First-principles data

ordered W0.5Mo0.5O3 (P4/n, #85) was studied in AM05, where its calculated band-gap energy equals 0.51 eV. Within PBE, Cs3Cl2Br (P-6m2, #187) is found to have a C33 of 24.67 GPa and a C44 of 5.79 GPa.